SevenNet-0 (machine-learned potential) run on KNa5P2 (P-6m2) (remark: doubtful: the cell and its end members may not have kept one structure) finished: mixing enthalpy with respect to P63/mmc Na3P and P63/mmc K3P = 49.18 meV/atom